Computed values

Calculations on the point defect C_N (next to 3 In and 3 Y) in ordered YSc0.5In0.5N2 [No. 160] (doped with 6.25% carbon) with PBEsol (remark: doubtful) yield a net magnetic moment of the simulation cell (spin only) of 0.151 Bohr magnetons and a largest single-site spin moment (m_max) of 0.032 Bohr magnetons. Calculations on the point defect Zr_Lu in GeLuScTiO6 [No. 146] (substituted fraction x = 1/4) with LDA yield a net magnetic moment of the simulation cell (spin only) of 0.926 Bohr magnetons and a largest single-site spin moment (m_max) of 0.159 Bohr magnetons. Calculations on the point defect Ge_Al in CuAlSi2O6 [No. 15] (substituted fraction x = 1/4) with PBEsol yield a net magnetic moment of the simulation cell (spin only) of 1 Bohr magnetons and a largest single-site spin moment (m_max) of 0.278 Bohr magnetons. Calculations on the point defect Zr_Ti in titanium niobium oxide TiNbO4 [No. 119] (substituted fraction x = 1/5) with HSE06 yield a net magnetic moment of the simulation cell (spin only) of 3.907 Bohr magnetons and a largest single-site spin moment (m_max) of 0.575 Bohr magnetons. With r²SCAN, we obtain for the point defect O_N (site 2 of 5) in ordered Ga0.2Al0.8N [No. 160] (doped with 20% oxygen) (remark: doubtful) a net magnetic moment of the simulation cell (spin only) of 0.229 Bohr magnetons and a largest single-site spin moment (m_max) of 0.022 Bohr magnetons. With PBEsol, we obtain for the neutral point defect V_Ti in rutile (TiO2) (24-atom supercell) (remark: doubtful: the moment doesn't fit the electron count, so bands are partly filled on this k-mesh) a net magnetic moment of the simulation cell (spin only) of 3.84 Bohr magnetons and a largest single-site spin moment (m_max) of 0.743 Bohr magnetons. With r²SCAN, we obtain for the neutral point defect V_O (next to 4 Y) in Y2Ru2O7 pyrochlore (44-atom supercell) (remark: doubtful) a net magnetic moment of the simulation cell (spin only) of 14 Bohr magnetons and a largest single-site spin moment (m_max) of 1.152 Bohr magnetons. With PBE, we obtain for a neutral In vacancy in spinel CdIn2O4 [Fd-3m] (28-atom cell) a net magnetic moment of the simulation cell (spin only) of 2.999 Bohr magnetons and a largest single-site spin moment (m_max) of 0.377 Bohr magnetons. Calculations on Ga substituting for C in LiC [Immm] (1 in 16) with PBE yield a net magnetic moment of the simulation cell (spin only) of 1 Bohr magnetons and a largest single-site spin moment (m_max) of 0.190 Bohr magnetons. With LDA, we obtain for the point defect Al_Si in willemite-II Si3N4 (substituted fraction x = 1/12) a net magnetic moment of the simulation cell (spin only) of 1.001 Bohr magnetons and a largest single-site spin moment (m_max) of 0.034 Bohr magnetons. Calculations on the neutral point defect V_Sn in ordered Sn0.5Si0.5O2 [No. 65] (24-atom supercell) with r²SCAN (remark: doubtful: the moment doesn't fit the electron count, so bands are partly filled on this k-mesh) yield a net magnetic moment of the simulation cell (spin only) of 1.833 Bohr magnetons and a largest single-site spin moment (m_max) of 0.226 Bohr magnetons. Calculations on a neutral Mg-on-Li antisite (site 1 of 5) in Li4Mg2SiSn [Cmm2] (32-atom cell) with PBE+D3(BJ) (remark: doubtful) yield a net magnetic moment of the simulation cell (spin only) of 0.000 Bohr magnetons and a largest single-site spin moment (m_max) of 0.000 Bohr magnetons.